Computed values

scalar-relativistic LDA gives an isolated neutral B–Xe atom pair (lowest electronic state found, head-on collision, by centre-of-mass energy) (remark: not checked against measurements) a distance of closest approach (at 1000 eV) of 0.413 Å and a distance of closest approach (at 3000 eV) of 0.2588 Å.
scalar-relativistic LDA gives an isolated neutral F–Sc atom pair (lowest electronic state found, head-on collision, by centre-of-mass energy) (remark: not checked against measurements) a distance of closest approach (at 1 eV) of 1.267 Å, a distance of closest approach (at 3 eV) of 1.231 Å, a distance of closest approach (at 10 eV) of 1.135 Å, a distance of closest approach (at 30 eV) of 0.974 Å, a distance of closest approach (at 100 eV) of 0.754 Å and a distance of closest approach (at 300 eV) of 0.570 Å.
scalar-relativistic LDA predicts that an isolated pair of neutral Al and Rb atoms (lowest electronic state found, head-on collision, by centre-of-mass energy) (remark: not checked against measurements) has a distance of closest approach (at 1000 eV) of 0.4999 Å and a distance of closest approach (at 3000 eV) of 0.3262 Å.
scalar-relativistic LDA gives an isolated neutral P–Hf atom pair (lowest electronic state found, head-on collision, by centre-of-mass energy) (remark: not checked against measurements) a distance of closest approach (at 300 eV) of 0.798 Å, a distance of closest approach (at 1000 eV) of 0.566 Å and a distance of closest approach (at 3000 eV) of 0.3979 Å.
scalar-relativistic LDA predicts that an isolated neutral Cs–W atom pair (lowest electronic state found, head-on collision, by centre-of-mass energy) (remark: not checked against measurements; lacks spin-orbit coupling, which matters here) has a distance of closest approach (at 1 eV) of 2.189 Å, a distance of closest approach (at 3 eV) of 2.044 Å, a distance of closest approach (at 10 eV) of 1.811 Å, a distance of closest approach (at 30 eV) of 1.566 Å and a distance of closest approach (at 100 eV) of 1.274 Å.
scalar-relativistic CCSD(T) gives an isolated neutral Tc–Pd atom pair (lowest electronic state found, head-on collision, by centre-of-mass energy) (remark: not checked against measurements; less sure, as one determinant describes the pair poorly) a distance of closest approach (at 1 eV) of 1.874 Å, a distance of closest approach (at 3 eV) of 1.786 Å and a distance of closest approach (at 10 eV) of 1.603 Å.
scalar-relativistic Hartree-Fock gives an isolated neutral Mn–Ta atom pair (lowest electronic state found, head-on collision, by centre-of-mass energy) (remark: not checked against measurements; lacks spin-orbit coupling, which matters here) a distance of closest approach (at 3 eV) of 1.988 Å, a distance of closest approach (at 10 eV) of 1.607 Å, a distance of closest approach (at 30 eV) of 1.312 Å and a distance of closest approach (at 100 eV) of 1.049 Å.
scalar-relativistic MP2 predicts that an isolated neutral Kr–Ba atom pair (lowest electronic state found, head-on collision, by centre-of-mass energy) (remark: not checked against measurements) has a distance of closest approach (at 1 eV) of 2.727 Å, a distance of closest approach (at 3 eV) of 2.380 Å, a distance of closest approach (at 10 eV) of 2.004 Å, a distance of closest approach (at 30 eV) of 1.657 Å, a distance of closest approach (at 100 eV) of 1.284 Å and a distance of closest approach (at 300 eV) of 0.968 Å.
scalar-relativistic r²SCAN predicts that an isolated neutral Ba–Ta atom pair (lowest electronic state found, head-on collision, by centre-of-mass energy) (remark: not checked against measurements; lacks spin-orbit coupling, which matters here) has a distance of closest approach (at 1 eV) of 2.115 Å, a distance of closest approach (at 3 eV) of 2.002 Å, a distance of closest approach (at 10 eV) of 1.796 Å, a distance of closest approach (at 30 eV) of 1.557 Å and a distance of closest approach (at 100 eV) of 1.269 Å.
scalar-relativistic Hartree-Fock predicts that an isolated neutral O–Cr atom pair (lowest electronic state found, head-on collision, by centre-of-mass energy) (remark: not checked against measurements) has a distance of closest approach (at 3 eV) of 1.323 Å, a distance of closest approach (at 10 eV) of 1.155 Å, a distance of closest approach (at 30 eV) of 0.952 Å, a distance of closest approach (at 100 eV) of 0.732 Å, a distance of closest approach (at 300 eV) of 0.555 Å and a distance of closest approach (at 1000 eV) of 0.3693 Å.
scalar-relativistic Hartree-Fock predicts that an isolated neutral Ag–Ba atom pair (lowest electronic state found, head-on collision, by centre-of-mass energy) (remark: not checked against measurements) has a distance of closest approach (at 1 eV) of 2.506 Å, a distance of closest approach (at 3 eV) of 2.223 Å, a distance of closest approach (at 10 eV) of 1.855 Å, a distance of closest approach (at 30 eV) of 1.545 Å, a distance of closest approach (at 100 eV) of 1.242 Å and a distance of closest approach (at 300 eV) of 0.994 Å.
scalar-relativistic PBE0 predicts that an isolated neutral C–Pt atom pair (lowest electronic state found, head-on collision, by centre-of-mass energy) (remark: not checked against measurements) has a distance of closest approach (at 300 eV) of 0.651 Å, a distance of closest approach (at 1000 eV) of 0.4483 Å and a distance of closest approach (at 3000 eV) of 0.2986 Å.
scalar-relativistic Hartree-Fock gives an isolated neutral S–Cu atom pair (lowest electronic state found, head-on collision, by centre-of-mass energy) (remark: not checked against measurements) a distance of closest approach (at 1000 eV) of 0.4806 Å and a distance of closest approach (at 3000 eV) of 0.322 Å.
scalar-relativistic Hartree-Fock predicts that an isolated neutral Si–Cu atom pair (lowest electronic state found, head-on collision, by centre-of-mass energy) (remark: not checked against measurements) has a distance of closest approach (at 1 eV) of 1.808 Å, a distance of closest approach (at 3 eV) of 1.641 Å, a distance of closest approach (at 10 eV) of 1.387 Å, a distance of closest approach (at 30 eV) of 1.132 Å, a distance of closest approach (at 100 eV) of 0.882 Å and a distance of closest approach (at 300 eV) of 0.681 Å.
scalar-relativistic MP2 predicts that an isolated pair of neutral Br and Tc atoms (lowest electronic state found, head-on collision, by centre-of-mass energy) (remark: not checked against measurements) has a distance of closest approach (at 1 eV) of 1.822 Å, a distance of closest approach (at 3 eV) of 1.748 Å, a distance of closest approach (at 10 eV) of 1.599 Å, a distance of closest approach (at 30 eV) of 1.386 Å, a distance of closest approach (at 100 eV) of 1.128 Å and a distance of closest approach (at 300 eV) of 0.887 Å.
scalar-relativistic PBE0 predicts that an isolated pair of neutral Be and Zr atoms (lowest electronic state found, head-on collision, by centre-of-mass energy) (remark: not checked against measurements) has a distance of closest approach (at 1000 eV) of 0.3492 Å and a distance of closest approach (at 3000 eV) of 0.2059 Å.
scalar-relativistic Hartree-Fock gives an isolated neutral F–Rb atom pair (lowest electronic state found, head-on collision, by centre-of-mass energy) (remark: not checked against measurements) a distance of closest approach (at 1 eV) of 1.658 Å, a distance of closest approach (at 3 eV) of 1.573 Å, a distance of closest approach (at 10 eV) of 1.375 Å, a distance of closest approach (at 30 eV) of 1.122 Å, a distance of closest approach (at 100 eV) of 0.869 Å and a distance of closest approach (at 300 eV) of 0.661 Å.
scalar-relativistic LDA predicts that an isolated neutral Sn–Tl atom pair (lowest electronic state found, head-on collision, by centre-of-mass energy) (remark: not checked against measurements) has a distance of closest approach (at 300 eV) of 1.029 Å, a distance of closest approach (at 1000 eV) of 0.771 Å and a distance of closest approach (at 3000 eV) of 0.567 Å.
scalar-relativistic ωB97M-V gives an isolated pair of neutral Ni and Br atoms (lowest electronic state found, head-on collision, by centre-of-mass energy) (remark: not checked against measurements) a distance of closest approach (at 1 eV) of 1.658 Å, a distance of closest approach (at 3 eV) of 1.589 Å, a distance of closest approach (at 10 eV) of 1.440 Å, a distance of closest approach (at 30 eV) of 1.243 Å, a distance of closest approach (at 100 eV) of 1.000 Å and a distance of closest approach (at 300 eV) of 0.795 Å.
scalar-relativistic ωB97M-V predicts that an isolated neutral N–Fe atom pair (lowest electronic state found, head-on collision, by centre-of-mass energy) (remark: not checked against measurements) has a distance of closest approach (at 1 eV) of 1.251 Å, a distance of closest approach (at 3 eV) of 1.178 Å, a distance of closest approach (at 10 eV) of 1.052 Å, a distance of closest approach (at 30 eV) of 0.892 Å, a distance of closest approach (at 100 eV) of 0.702 Å and a distance of closest approach (at 300 eV) of 0.537 Å.
scalar-relativistic Hartree-Fock gives an isolated neutral Na–Lu atom pair (lowest electronic state found, head-on collision, by centre-of-mass energy) (remark: not checked against measurements) a distance of closest approach (at 1 eV) of 2.467 Å, a distance of closest approach (at 3 eV) of 2.050 Å, a distance of closest approach (at 10 eV) of 1.630 Å, a distance of closest approach (at 30 eV) of 1.304 Å, a distance of closest approach (at 100 eV) of 0.982 Å and a distance of closest approach (at 300 eV) of 0.733 Å.
scalar-relativistic CCSD(T) gives an isolated neutral Ti–Co atom pair (lowest electronic state found, head-on collision, by centre-of-mass energy) (remark: not checked against measurements; less sure, as one determinant describes the pair poorly) a distance of closest approach (at 1 eV) of 1.463 Å, a distance of closest approach (at 3 eV) of 1.390 Å and a distance of closest approach (at 10 eV) of 1.262 Å.
scalar-relativistic r²SCAN predicts that an isolated neutral C–Ga atom pair (lowest electronic state found, head-on collision, by centre-of-mass energy) (remark: not checked against measurements) has a distance of closest approach (at 1000 eV) of 0.3596 Å and a distance of closest approach (at 3000 eV) of 0.2198 Å.
scalar-relativistic MP2 predicts that an isolated pair of neutral P and Nb atoms (lowest electronic state found, head-on collision, by centre-of-mass energy) (remark: not checked against measurements; less sure, as one determinant describes the pair poorly) has a distance of closest approach (at 30 eV) of 1.278 Å.